First-principles data

Within vdW-DF, MnGaGe (manganese gallium germanide) in #129 (uniaxial [100] strain of -2.4%) (remark: doubtful) is found to have a ΔE vs. the undeformed cell of 1.885 meV per atom.
intermetallic MoRu3Al2 in #65 was studied in PET-OMat-S (machine-learned potential), where its lowest optical-branch frequency at the BZ center (negative for an imaginary mode) equals 115.6 1/cm.
intermetallic Sc4PdAg3 in #123 was studied in r2SCAN, where its phonon contribution to the basal-plane electrical resistivity at room temperature equals 20.02 μΩ cm, its c-axis resistivity due to electron-phonon scattering at room temperature equals 21.51 μΩ cm, its total EPC strength λ equals 0.406 and its mean free path of electrons at room temperature equals 5.069 nm.
Within PET-OMat-S (machine-learned potential), GaAl7N8 (gallium aluminum nitride) in #65 (+2% biaxial strain in (001), no Poisson relaxation) is found to have a ΔE vs. the undeformed cell of 13.81 meV per atom and an average of the two in-plane principal stresses (tension taken as positive) of 12.26 GPa.
As measured, BiFeO3 (perovskite) has a saturation moment per atom of 0.01 μB (in a saturating field, 5 K, weak ferromagnetism of canted antiferromagnet, epitaxial film, SQUID magnetometry). Within PBEsol, rhombohedral BiFeO3 in R3c (-1% biaxial strain in the (0001) plane) is found to have a magnetic moment per atom of 0.00 μ_B/atom.
Ti2MnB6 (titanium manganese boride) in #166 was studied in r2SCAN (remark: without LO-TO splitting), where its highest optical phonon frequency at Γ equals 913 1/cm.
RbNa2TaSe4 in I-42m was studied in HSE06, where its theoretical bandgap energy equals 2.90 eV.
Within HSE06, AgTlTe (silver thallium telluride) in #62 ((001) biaxial strain, ε = +0.8%) is found to have a theoretical bandgap energy of 1.19 eV.